| formula | space group | system | functional | remark | result |
|---|---|---|---|---|---|
| CuZn intermetallic | Pm-3m | cleavage fracture on (111) planes, fracture surfaces ending in Zn and Cu layers respectively, originally 0.84 Å apart | PBEsol on rescaled r2SCAN geometries | not checked against measurements | rigid W_sep (both faces together, unrelaxed) 3.71 J m-2; σ_max of the rigid traction–separation curve (estimated at the r²SCAN peak position) 19.9 GPa |
| hafnium monocarbide | Fm-3m | cleavage fracture on (111) planes, fracture surfaces ending in Hf and C layers respectively, originally 1.34 Å apart | r2SCAN+rVV10 on r2SCAN geometries | not checked against measurements; r2SCAN probably overstates the clean faces' magnetism | rigid W_sep (both faces together, unrelaxed) 12.04 J m-2; σ_max of the rigid traction–separation curve (estimated at the r²SCAN peak position) 75.6 GPa |
| barium fluoride | Fm-3m | cleavage fracture on (100) planes, fluorite structure, the atoms of one plane divided between the two faces, both surfaces F-terminated | r2SCAN | not checked against measurements; this cut was chosen for its relaxed work, and a flat one may break fewer bonds | rigid W_sep (both faces together, unrelaxed) 2.04 J m-2; ideal cleavage strength (rigid separation) 12.3 GPa; opening δ at σ_max 0.71 angstrom; unrelaxed work of separation per bond broken 0.24 eV |